crystal, symmetry, case, functional, remark, substitution energy [eV]
AlGaInSb3, P3m1, "substitutional zinc on the indium site, (0001) biaxial strain ε∥ = +1% (ordered-cell indexing), 1 of 4 sublattice sites", AM05, doubtful: it includes the strain energy of another functional's geometry, 0.73
AlIn2As2Sb, Imm2, "substitutional germanium on the indium site (next to 4 As), 1 out of 10", PET-MAD-S 1.6 (machine-learned potential), -, 0.95
Al2CS, R3m, "N substituting for C, under -2% of biaxial strain in the (0001) plane (on the ordered crystal's own axes), 1 in 7", DFT (LDA), -, -2.53
In4TeSe2S, P3m1, "substitutional aluminum on the indium site (site 1 of 4), 1 out of 16", PBE+D3(BJ), -, -0.26
In3GaAs4, R3m, "Al substituting for Ga, 1 in 4", PET-OMat-S (machine-learned potential), -, -0.28
P, -, "substitutional silicon dopant in a sheet, 1 out of 32", MACE-MPA-0 (machine-learned potential), -, 0.46
Al5Ga3P8, P3m1, "substitutional sulfur on the phosphorus site (next to 2 Al and 2 Ga), 1 out of 16", r2SCAN+D3(BJ), doubtful: it includes the strain energy of another functional's geometry, 0.35
Th4AsP3, Im-3m, "substitutional silicon on the arsenic site, 1 out of 4", PET-MAD-S 1.6 (machine-learned potential), -, 1.50